a freestanding (101)-oriented ZrO2 thin film 7 cation layers thick, cut from the ferroelectric orthorhombic Pca2_1 phase (polar axis c, bare) was studied in r²SCAN+rVV10 (remark: not checked against measurements; it may have no barrier to the lower form; only metastable), where its mean bond length in cation layer 1 (counted from the polarization's positive face) equals 2.039 Å, its mean bond length in cation layer 2 (counted from the polarization's positive face) equals 2.130 Å, its mean bond length in cation layer 3 (counted from the polarization's positive face) equals 2.128 Å, its mean bond length in cation layer 4 (counted from the polarization's positive face) equals 2.129 Å, its mean bond length in cation layer 5 (counted from the polarization's positive face) equals 2.145 Å and its mean bond length in cation layer 6 (counted from the polarization's positive face) equals 2.121 Å.
Within r²SCAN+rVV10, a free-standing (101) slab of monoclinic (P21/c) Hf0.5Zr0.5O2 with 7 cation layers (Hf and Zr in alternate planes, bare) (remark: not checked against measurements) is found to have a mean bond length in cation layer 1 (counted from the surface, mean of both faces) of 2.029 Å, a mean bond length in cation layer 2 (counted from the surface, mean of both faces) of 2.114 Å, a mean bond length in cation layer 3 (counted from the surface, mean of both faces) of 2.131 Å and a mean bond length in cation layer 4 (counted from the surface, mean of both faces) of 2.132 Å.